Simulation summary

mBEEF gives Hf4MoN3 (P6_3/mmc, #194) an enthalpy of formation of -1.30 eV/atom.
rMS-RPBEl gives In2Sc3Ga2P7 (I4mm, #107) (remark: doubtful: it includes the strain energy of another functional's geometry) an enthalpy of formation of -0.55 eV/atom.
r2SCAN+SOC gives Lu5Ru4In (P4/mmm, #123) an enthalpy of formation of -0.54 eV/atom.
DFT-PBEsol gives rock-salt ZnS (Fm-3m) an enthalpy of formation of -0.54 eV/atom. As measured, ZnS (phase not stated) has a formation enthalpy of -206 kJ/mol (298 K).
DFT (r2SCAN) gives Ir8Si (I4/mmm, #139) an enthalpy of formation of 0.01 eV/atom.
PET-OMAD-S (machine-learned potential) gives Sr2Al2Se5 (Ima2, #46) an enthalpy of formation of -1.32 eV/atom.
SevenNet-l3i5 (machine-learned potential) gives CaBi2SiO6 (R3, #146) an enthalpy of formation of -1.97 eV/atom.
DFT (r2SCAN) predicts that Cs2Ag2HfS4 (C222, #21) has an enthalpy of formation of -1.25 eV/atom.
r2SCAN+rVV10 predicts that Cu2MoCl6 (R-3, #148) has an enthalpy of formation of -0.94 eV/atom.
LAK predicts that InSbSe3 (Cmc2_1, #36) (remark: doubtful: it includes the strain energy of another functional's geometry) has an enthalpy of formation of -0.40 eV/atom.
rVV10 predicts that ordered HfSe1.75Te0.25 (P3m1, #156) has an enthalpy of formation of -1.21 eV/atom.
revTPSS predicts that Mo2VSi2 (P4/mbm, #127) (remark: doubtful: it includes the strain energy of another functional's geometry) has an enthalpy of formation of -0.43 eV/atom.